Computed values

Task: estimate the PBEsol result for V2TiMoO8 [Cmm2, orthorhombic].
Answer: lowest optical phonon at the zone centre (negative if imaginary) 144.9 cm⁻¹

Task: estimate the PET-OMAD-S (machine-learned potential) result for Y<sub>3</sub>PBi<sub>2</sub> [P-3m1, trigonal].
Answer: lowest optical phonon at the zone centre (negative if imaginary) 69.15 cm⁻¹

Q: What does Stillinger-Weber (force field) give for Zn<sub>3</sub>SeTe<sub>2</sub> [Cc, monoclinic]?
A: The lowest optical phonon at the zone centre (negative if imaginary) is 69.74 cm⁻¹.

Task: estimate the PET-OMAD-S (machine-learned potential) result for RbIrTe<sub>2</sub> [R-3m, rhombohedral].
Answer: lowest optical phonon at the zone centre (negative if imaginary) 52.72 cm⁻¹

Task: estimate the PBEsol result for Tl2Cu2GeTe4 [Fmm2].
Answer: lowest optical phonon at the zone centre (negative if imaginary) 22.53 cm⁻¹

Q: What does MACE-MPA-0 (machine-learned potential) give for TiIr<sub>4</sub>Al<sub>5</sub> [P4/mmm, tetragonal]?
A: The lowest optical phonon at the zone centre (negative if imaginary) is 57.78 cm⁻¹.

Q: What does EAM (force field) give for Ag3Cu2 [P4/nmm]?
A: The lowest optical phonon at the zone centre (negative if imaginary) is 41.13 cm⁻¹.

Q: What does PET-OMat-S (machine-learned potential) give for VWRu [P4/nmm, tetragonal]?
A: The lowest optical phonon at the zone centre (negative if imaginary) is 86.56 cm⁻¹.

Task: estimate the MACE-MPA-0 (machine-learned potential) result for TiNb<sub>3</sub> [Fm-3m, cubic].
Answer: lowest optical phonon at the zone centre (negative if imaginary) 105.7 cm⁻¹

Q: What does PET-OMat-S (machine-learned potential) give for Mg2AgGaSe4 [I-42m]?
A: The lowest optical phonon at the zone centre (negative if imaginary) is 44.43 cm⁻¹.

Q: What does PBEsol give for Sc3In2Se6 [C2/m]?
A: The lowest optical phonon at the zone centre (negative if imaginary) is 63.48 cm⁻¹.

Task: estimate the SevenNet-l3i5 (machine-learned potential) result for Ir<sub>2</sub>Pd<sub>3</sub> [R-3m, rhombohedral].
Answer: lowest optical phonon at the zone centre (negative if imaginary) 49.01 cm⁻¹

Task: estimate the PBEsol result for TiTaCo2 [P4/mmm].
Answer: lowest optical phonon at the zone centre (negative if imaginary) 119.1 cm⁻¹

Q: What does PBEsol give for Ta<sub>5</sub>Mo [C2/m, monoclinic]?
A: The lowest optical phonon at the zone centre (negative if imaginary) is 110.1 cm⁻¹.

Q: What does SevenNet-l3i5 (machine-learned potential) give for La3Pd3Ge [Imm2]?
A: The lowest optical phonon at the zone centre (negative if imaginary) is 35.78 cm⁻¹.

Task: estimate the PET-OMat-S (machine-learned potential) result for KLi<sub>2</sub>As [R-3m, rhombohedral].
Answer: lowest optical phonon at the zone centre (negative if imaginary) 66.89 cm⁻¹

Task: estimate the Stillinger-Weber (force field) result for ordered Cd<sub>0.4</sub>Hg<sub>0.6</sub>Te [Imm2, orthorhombic].
Answer: lowest optical phonon at the zone centre (negative if imaginary) 35.01 cm⁻¹

Task: estimate the PBEsol result for Ta<sub>2</sub>NbCN<sub>2</sub> [P3m1, trigonal].
Answer: lowest optical phonon at the zone centre (negative if imaginary) 119.0 cm⁻¹

Q: What does PBEsol give for CsTaSBr<sub>4</sub> [C2, monoclinic]?
A: The lowest optical phonon at the zone centre (negative if imaginary) is 36.26 cm⁻¹, the mean electronic relative permittivity is 4.377 and the long-wavelength refractive index (mean over directions) is 2.092.

Task: estimate the PBEsol result for TiMnCoGe [F-43m, cubic].
Answer: lowest optical phonon at the zone centre (negative if imaginary) 234.8 cm⁻¹

Task: estimate the PET-OMat-S (machine-learned potential) result for AgZnVO<sub>4</sub> [I-4, tetragonal].
Answer: lowest optical phonon at the zone centre (negative if imaginary) 52.82 cm⁻¹

Q: What does PBEsol give for LaPdAuGe2 [P4/nmm]?
A: The lowest optical phonon at the zone centre (negative if imaginary) is 48.90 cm⁻¹.

Q: What does PBEsol give for Al<sub>2</sub>GeS [I-42d, tetragonal]?
A: The lowest optical phonon at the zone centre (negative if imaginary) is 86.25 cm⁻¹.

Q: What does MACE-MPA-0 (machine-learned potential) give for ZrNb<sub>4</sub>Mn<sub>5</sub> [P4/mmm, tetragonal]?
A: The lowest optical phonon at the zone centre (negative if imaginary) is 53.81 cm⁻¹.